Calculated properties

OH-terminated amorphous InGaZnO$_{4}$ (6.9 OH nm⁻²), reaction O-H* + SiHCl3 → O-SiHCl2* + HCl (first ligand exchange), cell area 1.16 nm²
functional: transition-state theory on rev-vdW-DF2//r²SCAN+rVV10
remark: r2SCAN+rVV10 missed its lab check on barriers; a higher saddle may lie on the way; one patch of a glass that a learned potential made
log10 of the number of barrier crossings per second per free site from the gas at 1 Torr and 200 °C: 3.0
log10 of the number of barrier crossings per second per free site from the gas at 1 Torr and 300 °C: 2.7
log10 of the number of barrier crossings per second per free site from the gas at 1 Torr and 400 °C: 2.4

clean GaN(0001)-2×2 with Ga adatoms, reaction AsH3(g) → AsH2* + H* (dissociative adsorption; AsH2 goes to the Ga rest atom and H to the Ga adatom) at an adatom and the nearest rest atom (bare Ga and bare Ga), 1.05 nm² cell
functional: transition-state theory on r²SCAN+rVV10
remark: this method missed its lab check on barriers
log10 of the number of barrier crossings per second per free site from the gas at 1 Torr, 900 °C: 4.5
log10 of the number of barrier crossings per second per free site from the gas at 1 Torr, 1100 °C: 4.3
log10 k (s⁻¹) for barrier crossing from the adsorbed state, 700 °C: 10.4
log10 k (s⁻¹) for barrier crossing from the adsorbed state, 900 °C: 10.8
log10 k (s⁻¹) for barrier crossing from the adsorbed state, 1100 °C: 11.1

H-terminated Si$_{0.5}$Ge$_{0.5}$(100)-(2×1) with one H per dimer atom, etch step (*Ge)(*Si)Ge(OH)2 + H2O(g) → (*Ge)Ge(OH)3 + *SiH (H2O breaking the Ge-Si back bond; once the site has reacted with 1 H2O), at the Ge (initially O 1.79/1.80 Å, Si 2.40 Å, Ge 2.44 Å) where the 2.40 Å bond breaks, 1.22 nm² cell area
functional: transition-state theory on HSE06-D3(BJ)//r²SCAN+rVV10 with a CCSD(T) cluster correction
remark: r2SCAN+rVV10 missed its lab check on barriers; one random arrangement of the alloy
decadic logarithm of the barrier-crossing frequency per vacant site in s⁻¹ from the gas at 1 Torr and 25 °C: -23.6
decadic logarithm of the barrier-crossing frequency per vacant site in s⁻¹ from the gas at 1 Torr and 250 °C: -12.6
decadic logarithm of the barrier-crossing frequency per vacant site in s⁻¹ from the gas at 1 Torr and 600 °C: -6.7
log₁₀ of the surface reaction rate constant k (s⁻¹) from the adsorbed state at 25 °C: -19.5
log₁₀ of the surface reaction rate constant k (s⁻¹) from the adsorbed state at 250 °C: -5.9
log₁₀ of the surface reaction rate constant k (s⁻¹) from the adsorbed state at 600 °C: 1.3

H-covered 3C-SiC(001) 2×1 surface, reaction AlCH3(g) + H* → AlH(CH3)* (insertion in a surface bond) at a surface Si atom, 1.52 nm² supercell
functional: transition-state theory on RPBE//r²SCAN+rVV10
remark: not checked against measurements
log10 of the number of barrier crossings per second per free site from the gas at 1 Torr, 1100 °C: -0.1
log10 of the number of barrier crossings per second per free site from the gas at 1 Torr, 1350 °C: 0.4
log10 of the number of barrier crossings per second per free site from the gas at 1 Torr, 1600 °C: 0.8

silicon (100) surface in the 2×1 reconstruction with one hydrogen atom at each end of every dimer, etch step (*Si)2(*SiH)Si• + CHF3(g) → (*Si)2(*SiH)SiF + CHF2(g) (the dangling bond taking F from CHF3), cell area 1.18 nm²
functional: transition-state theory on RPBE//r²SCAN+rVV10
remark: r2SCAN+rVV10 missed its lab check on barriers; semilocal DFT tends to lower or remove radicals' barriers
decadic logarithm of the barrier-crossing frequency per vacant site in s⁻¹ from the gas at 1 Torr and 25 °C: -16.9
decadic logarithm of the barrier-crossing frequency per vacant site in s⁻¹ from the gas at 1 Torr and 250 °C: -8.3
decadic logarithm of the barrier-crossing frequency per vacant site in s⁻¹ from the gas at 1 Torr and 600 °C: -3.5

(111) face of germanium capped with hydrogen atoms, reaction GeH3SiH3(g) + H* → GeH3* + SiH4(g) (exchange with a surface group; the molecule's Ge atom gives one of its own H atoms to the leaving group, and takes the surface's) at a surface Ge atom, 1.25 nm² supercell
functional: transition-state theory on r²SCAN+rVV10
remark: not checked against measurements
log10 of the number of barrier crossings per second per free site from the gas at 1 Torr, 300 °C: -8.3
log10 of the number of barrier crossings per second per free site from the gas at 1 Torr, 400 °C: -6.6
log10 of the number of barrier crossings per second per free site from the gas at 1 Torr, 500 °C: -5.3
log10 k (s⁻¹) for barrier crossing from the adsorbed state, 300 °C: 0.7
log10 k (s⁻¹) for barrier crossing from the adsorbed state, 400 °C: 2.5

α-cristobalite SiO$_{2}$(101) surface with 4.9 single silanol groups/nm², reaction O-ZnCl* + H2O → O-Zn(OH)* + HCl (co-reactant's ligand exchange; following O-H* + ZnCl2 → O-ZnCl* + HCl; the grafted Zn is bonded to one O and one OH of the surface), cell area 1.63 nm²
functional: transition-state theory on RPBE//r²SCAN+rVV10
remark: r2SCAN+rVV10 missed its lab check on barriers
log10 of the number of barrier crossings per second per free site from the gas at 1 Torr and 200 °C: -6.9
log10 of the number of barrier crossings per second per free site from the gas at 1 Torr and 300 °C: -5.4
log10 of the number of barrier crossings per second per free site from the gas at 1 Torr and 400 °C: -4.3
log10 k for the surface reaction of the adsorbed reactant (k in s⁻¹, 100 °C): -5.4
log10 k for the surface reaction of the adsorbed reactant (k in s⁻¹, 200 °C): -1.7
log10 k for the surface reaction of the adsorbed reactant (k in s⁻¹, 300 °C): 0.7

hydroxylated α-Al$_{2}$O$_{3}$(0001), with 15.3 bridging OH per nm², reaction O-InMe2* + H2O → O-InMe(OH)* + CH4 (co-reactant's ligand exchange; following O-H* + InMe3 → O-InMe2* + CH4; the grafted In is bonded to one O and one OH of the surface), cell area 1.37 nm²
functional: transition-state theory on HSE06-D3(BJ)//r²SCAN+rVV10
remark: r2SCAN+rVV10 missed its lab check on barriers
log10 of the number of barrier crossings per second per free site from the gas at 1 Torr and 100 °C: -1.9
log10 of the number of barrier crossings per second per free site from the gas at 1 Torr and 200 °C: -1.0
log10 of the number of barrier crossings per second per free site from the gas at 1 Torr and 300 °C: -0.3
log10 of the number of barrier crossings per second per free site from the gas at 1 Torr and 400 °C: 0.2
log10 k for the surface reaction of the adsorbed reactant (k in s⁻¹, 100 °C): 0.2
log10 k for the surface reaction of the adsorbed reactant (k in s⁻¹, 200 °C): 2.9

β-phase Si$_{3}$N$_{4}$(0001) at coverages of 6.0 NH$_{2}$ nm⁻² and 6.0 NH nm⁻², reaction N-H* + SiH3Cl → N-SiH3* + HCl (first ligand exchange), cell area 1.50 nm²
functional: transition-state theory on HSE06-D3(BJ)//r²SCAN+rVV10
remark: r2SCAN+rVV10 missed its lab check on barriers; the products lie above the transition state
log10 of the number of barrier crossings per second per free site from the gas at 1 Torr and 100 °C: 2.3
log10 of the number of barrier crossings per second per free site from the gas at 1 Torr and 200 °C: 2.0
log10 of the number of barrier crossings per second per free site from the gas at 1 Torr and 300 °C: 1.8
log10 of the number of barrier crossings per second per free site from the gas at 1 Torr and 400 °C: 1.7
lg(k/s⁻¹) from an intermediate at 100 °C: 6.7
lg(k/s⁻¹) from an intermediate at 200 °C: 7.9

bare bixbyite Sc2O3(111), ligand transfer O* + SOCl2 → O-SOCl* + Cl*, which hands Cl to a top Sc atom (originally bonded to 5 O), 1.67 nm² cell
functional: transition-state theory on ωB97M-V//r²SCAN+rVV10
remark: not checked against measurements; the ligand ends on another atom
common logarithm of the reaction frequency per free site in s⁻¹ at 150 °C, gas supplied at 1 Torr: 3.7
common logarithm of the reaction frequency per free site in s⁻¹ at 250 °C, gas supplied at 1 Torr: 3.1
common logarithm of the reaction frequency per free site in s⁻¹ at 350 °C, gas supplied at 1 Torr: 2.8
log10 k (k in s⁻¹) at 150 °C, starting from the adsorbed state: 5.1
log10 k (k in s⁻¹) at 250 °C, starting from the adsorbed state: 6.5
log10 k (k in s⁻¹) at 350 °C, starting from the adsorbed state: 7.5

pristine GaAs(110) surface with −3.0% strain applied in the surface plane, reaction PH3(g) → PH2* + H* (dissociative adsorption; PH2 goes to the Ga atom and H to the As atom) at two bonded surface atoms (bare Ga and bare As), 1.27 nm² supercell
functional: transition-state theory on HSE06-D3(BJ)//r²SCAN+rVV10
remark: r2SCAN+rVV10 missed its lab check on barriers
log10 of the number of barrier crossings per second per free site from the gas at 1 Torr, 400 °C: -2.1
log10 of the number of barrier crossings per second per free site from the gas at 1 Torr, 550 °C: -1.2
log10 of the number of barrier crossings per second per free site from the gas at 1 Torr, 700 °C: -0.5
log10 k (s⁻¹) for barrier crossing from the adsorbed state, 400 °C: 1.8
log10 k (s⁻¹) for barrier crossing from the adsorbed state, 550 °C: 3.7
log10 k (s⁻¹) for barrier crossing from the adsorbed state, 700 °C: 5.1

otherwise hydrogen-terminated diamond(111), reaction H(g) + F* → HF(g) (abstraction by a radical) at a surface C atom, next to an H-covered C atom, in-plane cell area 0.88 nm²
functional: transition-state theory on rev-vdW-DF2//r²SCAN+rVV10
remark: r2SCAN+rVV10 missed its lab check on barriers
log10 of the number of barrier crossings per second per free site from the gas at 1 Torr, 700 °C: 3.4
log10 of the number of barrier crossings per second per free site from the gas at 1 Torr, 900 °C: 3.8
log10 of the number of barrier crossings per second per free site from the gas at 1 Torr, 1100 °C: 4.2

clean In$_{0.5}$Ga$_{0.5}$As(110), etch step *GaF + HF(g) → *GaF-F + H (on 1 As) (HF splitting its H-F bond; once the site has reacted with 1 HF), cell area 1.46 nm²
functional: transition-state theory on RPBE//r²SCAN+rVV10
remark: not checked against measurements; a higher saddle may lie on the way; the alloy is an ordered stand-in
decadic logarithm of the barrier-crossing frequency per vacant site in s⁻¹ from the gas at 1 Torr and 250 °C: -0.9
decadic logarithm of the barrier-crossing frequency per vacant site in s⁻¹ from the gas at 1 Torr and 600 °C: 0.7
log₁₀ of the surface reaction rate constant k (s⁻¹) from the adsorbed state at 25 °C: -2.7
log₁₀ of the surface reaction rate constant k (s⁻¹) from the adsorbed state at 250 °C: 4.3
log₁₀ of the surface reaction rate constant k (s⁻¹) from the adsorbed state at 600 °C: 8.0

a-Si$_{2}$N$_{2}$O slab carrying 1.7 NH$_{2}$, 3.4 OH and 3.4 NH per nm² of surface, etch step (*O)Si(OH)3 + H2O(g) → *OH + Si(OH)4(g) (H2O breaking the last Si-O back bond; once the site has reacted with 2 H2O), Si center with Si-O distances of 1.62, 1.63, 1.63 and 1.68 Å before reaction, 1.68 Å bond cleaved, 1.18 nm² simulation cell
functional: transition-state theory on HSE06-D3(BJ)//r²SCAN+rVV10
remark: r2SCAN+rVV10 missed its lab check on barriers; a higher saddle may lie on the way; its edge-sharing tetrahedra may be unusually reactive; one patch of a glass that a learned potential made; one site of one small amorphous model; the surface is metastable, as it has a lower form
decadic logarithm of the barrier-crossing frequency per vacant site in s⁻¹ from the gas at 1 Torr and 25 °C: -11.2
decadic logarithm of the barrier-crossing frequency per vacant site in s⁻¹ from the gas at 1 Torr and 250 °C: -5.5
decadic logarithm of the barrier-crossing frequency per vacant site in s⁻¹ from the gas at 1 Torr and 600 °C: -2.4
log₁₀ of the surface reaction rate constant k (s⁻¹) from the adsorbed state at 25 °C: -9.9
log₁₀ of the surface reaction rate constant k (s⁻¹) from the adsorbed state at 250 °C: -0.3
log₁₀ of the surface reaction rate constant k (s⁻¹) from the adsorbed state at 600 °C: 4.8

pristine NiO(100) surface, etch step CH2F2(g) → CH2F (on 1 Ni and 1 O) + F (on 1 Ni) (CH2F2 breaking its C-F bond), 1.38 nm² supercell
functional: transition-state theory on rev-vdW-DF2//r²SCAN+rVV10
remark: not checked against measurements; a lower path may exist; no Hubbard U
common logarithm of the reaction frequency per free site in s⁻¹ at 25 °C, gas supplied at 1 Torr: -26.2
common logarithm of the reaction frequency per free site in s⁻¹ at 250 °C, gas supplied at 1 Torr: -14.1
common logarithm of the reaction frequency per free site in s⁻¹ at 600 °C, gas supplied at 1 Torr: -7.4
log10 k (k in s⁻¹) at 25 °C, starting from the adsorbed state: -19.3
log10 k (k in s⁻¹) at 250 °C, starting from the adsorbed state: -5.5
log10 k (k in s⁻¹) at 600 °C, starting from the adsorbed state: 1.9

Au(111) surface, no adsorbates or surface termination groups, reaction WF6 → WF5* + F* (dissociative adsorption), 1.16 nm² supercell
functional: transition-state theory on r²SCAN+rVV10
remark: this method missed its lab check on barriers
log10 of the number of barrier crossings per second per free site from the gas at 1 Torr, 100 °C: -20.3
log10 of the number of barrier crossings per second per free site from the gas at 1 Torr, 200 °C: -15.6
log10 of the number of barrier crossings per second per free site from the gas at 1 Torr, 300 °C: -12.5
log10 of the number of barrier crossings per second per free site from the gas at 1 Torr, 400 °C: -10.3
log10 k (s⁻¹) for barrier crossing from the adsorbed state, 100 °C: -14.5
log10 k (s⁻¹) for barrier crossing from the adsorbed state, 200 °C: -8.8

Co(0001) surface, no adsorbates or surface termination groups, reaction NH3 → NH2* + H* (dissociative adsorption), 0.84 nm² supercell
functional: transition-state theory on rev-vdW-DF2//r²SCAN+rVV10
remark: r2SCAN+rVV10 missed its lab check on barriers
log10 of the number of barrier crossings per second per free site from the gas at 1 Torr, 200 °C: 0.6
log10 of the number of barrier crossings per second per free site from the gas at 1 Torr, 300 °C: 1.0
log10 of the number of barrier crossings per second per free site from the gas at 1 Torr, 400 °C: 1.2
log10 k (s⁻¹) for barrier crossing from the adsorbed state, 100 °C: -0.9
log10 k (s⁻¹) for barrier crossing from the adsorbed state, 200 °C: 1.8
log10 k (s⁻¹) for barrier crossing from the adsorbed state, 300 °C: 3.7

bare WC(0001), ending in W, etch step CHF3(g) → CHF2 (on 3 W) + F (on 3 W) (CHF3 breaking its C-F bond), 0.88 nm² cell
functional: transition-state theory on RPBE//r²SCAN+rVV10
remark: not checked against measurements
common logarithm of the reaction frequency per free site in s⁻¹ at 25 °C, gas supplied at 1 Torr: -23.3
common logarithm of the reaction frequency per free site in s⁻¹ at 250 °C, gas supplied at 1 Torr: -12.0
common logarithm of the reaction frequency per free site in s⁻¹ at 600 °C, gas supplied at 1 Torr: -5.7

fluorinated wurtzite ZnO (10-10) surface with an F coverage of 11.9 nm⁻², ligand transfer F* + SiF3Cl → Cl* + SiF4, which hands Cl to a top Zn atom (originally bonded to 4 F and 1 O), 1.34 nm² supercell
functional: transition-state theory on r²SCAN+rVV10
remark: this method missed its lab check on barriers; a higher saddle may lie on the way; other bonds change too; the saddle covers only a later part of the step; the saddle may be that of another motion; the surface is metastable, as it has a lower form
common logarithm of the reaction frequency per free site in s⁻¹ at 150 °C, gas supplied at 1 Torr: 4.2
common logarithm of the reaction frequency per free site in s⁻¹ at 250 °C, gas supplied at 1 Torr: 3.2
common logarithm of the reaction frequency per free site in s⁻¹ at 350 °C, gas supplied at 1 Torr: 2.5
base-10 logarithm of the forward rate constant in s⁻¹ at 150 °C, with an intermediate as the initial state: 5.5
base-10 logarithm of the forward rate constant in s⁻¹ at 250 °C, with an intermediate as the initial state: 7.1
base-10 logarithm of the forward rate constant in s⁻¹ at 350 °C, with an intermediate as the initial state: 8.1